| crystal | space group | system | method | remark | result |
|---|---|---|---|---|---|
| hydroxylated m-ZrO2(-111) slab with 4.5 bridge-bonded OH per nm² of surface | - | C atom (bonded to 3 H and N; one of 6 alike) of intact adsorbed ZrCp(NMe2)3, coverage 0.75 per nm² | r²SCAN ΔSCF on r²SCAN+rVV10 geometries | not checked against measurements; partly dissociated, with a bond stretched by over 18%; a bond of the surface opens | ΔBE(C 1s) relative to C bound to 3 H and N in CpZr(NMe2)3 vapor -1.14 eV; initial-state part of the C 1s shift (relative to C bonded to 3 H and N in gaseous ZrCp(NMe2)3) 0.15 eV; final-state (screening) part of the C 1s shift relative to C bonded to 3 H and N in gaseous ZrCp(NMe2)3 -1.29 eV |
| PtAl | P2_13, #198 | anti-site disordering, long-range order parameter 0.00, where 1 is ordered and 0 random, atoms at rest, averaged over directions | PBEsol + Kubo-Greenwood | not checked against measurements; the lattice partly rebuilt itself on relaxing; a cell changed shape, which a film might not allow; not fully relaxed | residual electrical resistivity 133 μΩ·cm |